Calculated properties

Within r²SCAN, Cs3SrPb2Cl9 in No. 164 (remark: doubtful: the cell and its end members may not have kept one structure) is found to have a CsPbCl3–CsSrCl3 mixing energy (Pm-3m endmembers as reference) of 4.750 meV/atom.
Within GGA-PBEsol, Cs3Sr2PbCl9 in No. 164 (remark: doubtful: the cell and its end members may not have kept one structure) is found to have a CsPbCl3–CsSrCl3 mixing energy (Pm-3m endmembers as reference) of 5.375 meV/atom.